First-principles data

compound; space group; functional; valence-band effective DOS at 300 K [cm^-3]; splitting between the top valence band and the next same-spin band [eV]; energy distance to the opposite-spin VBM [eV]
K₈Co₃O₈; C2/m; r2SCAN+U; 1.5e+21; 0.00; 0.65